According to r2SCAN with semicore states, a Zn atom (bonded to 4 O at 1.89 to 2.22 Å) in InGaZnO4 in the amorphous phase (defect-free, melt-quenched sample 8) (remark: such values missed their lab check; a learned potential made the glass) has a C_Q(⁶⁷Zn) of 38.2 MHz.